First-principles data

## CoI6Pt (R-3)
r2SCAN+U+rVV10 results
density ρ: 6.63 g cm⁻³
energy relative to competing phases: 99 meV atom⁻¹